Calculated properties

vdW-DF2 run on TiCl4 on an otherwise clean Re(0001) surface, non-dissociative adsorption, θ = 0.95 nm⁻² finished: minimum Ti-Re distance between adsorbate Ti and surface Re = 2.68 Å